r2SCAN meta-GGA gives Ti3Sb (I4/mcm) (remark: the magnetic order is undecided) a largest local moment of 0.28 μB, a Js of 0.00 T, an unsigned degree of spin polarisation at EF of 0.00 % and a ferromagnetic stabilization energy relative to the lowest competing magnetic order of -1 meV per magnetic atom.

r2SCAN meta-GGA gives Ba3ZnO (Pm-3m) a largest local moment of 0.37 μB, a Js of 0.00 T, an unsigned degree of spin polarisation at EF of 0.00 % and a ferromagnetic stabilization energy relative to the lowest competing magnetic order of -35 meV per magnetic atom.

r2SCAN meta-GGA gives FeCo8 (I4/mmm) a largest local moment of 2.95 μB, a Js of 2.07 T, an unsigned degree of spin polarisation at EF of 60 % and a ferromagnetic stabilization energy relative to the lowest competing magnetic order of 175 meV per magnetic atom.

r2SCAN meta-GGA gives CoMn2O4 (I41/amd) a largest local moment of 3.28 μB, a Js of 0.78 T and a ferromagnetic stabilization energy relative to the lowest competing magnetic order of -111 meV per magnetic atom. When CoMn2O4 (spinel) is measured, the saturation moment per atom is 0.014 μB (4 K).

r2SCAN+U gives Cr5(PO4)4 (P-1) (remark: the magnetic order is undecided) a largest local moment of 3.10 μB, a Js of 0.16 T and a ferromagnetic stabilization energy relative to the lowest competing magnetic order of -8 meV per magnetic atom.

r2SCAN meta-GGA predicts that ScZrTi2As2 (I4mm) has a largest local moment of 0.55 μB, a Js of 0.00 T, an unsigned degree of spin polarisation at EF of 0.00 % and a ferromagnetic stabilization energy relative to the lowest competing magnetic order of -26 meV per magnetic atom.

r2SCAN meta-GGA gives ScTiSn (P4/nmm) a largest local moment of 0.81 μB, a Js of 0.00 T, an unsigned degree of spin polarisation at EF of 0.00 % and a ferromagnetic stabilization energy relative to the lowest competing magnetic order of -4 meV per magnetic atom.

HSE06 hybrid DFT gives Gd2Zr2O7 (Fd-3m) a largest local moment of 6.87 μB, a Js of 0.00 T and a ferromagnetic stabilization energy relative to the lowest competing magnetic order of -1 meV per magnetic atom.

r2SCAN+U gives Mo4O11 (Pc) a largest local moment of 1.27 μB, a Js of 0.03 T and a ferromagnetic stabilization energy relative to the lowest competing magnetic order of -48 meV per magnetic atom.

r2SCAN meta-GGA gives orthorhombic calcium aluminum titanium oxide Ca2AlTiO5 (No. 46) (remark: the magnetic order is undecided) a largest local moment of 0.64 μB, a Js of 0.11 T, an unsigned degree of spin polarisation at EF of 94 % and a ferromagnetic stabilization energy relative to the lowest competing magnetic order of 0.0 meV per magnetic atom.

r2SCAN meta-GGA gives NpPd7 (Fm-3m) a largest local moment of 2.94 μB, a Js of 0.00 T, an unsigned degree of spin polarisation at EF of 0.00 % and a ferromagnetic stabilization energy relative to the lowest competing magnetic order of -77 meV per magnetic atom.

r2SCAN meta-GGA gives monoclinic holmium cobalt germanide Ho3Co2Ge4 (No. 12) (remark: 4f moments left out) a largest local moment of 1.16 μB, a Js of 0.00 T, an unsigned degree of spin polarisation at EF of 0.00 % and a ferromagnetic stabilization energy relative to the lowest competing magnetic order of -18 meV per magnetic atom.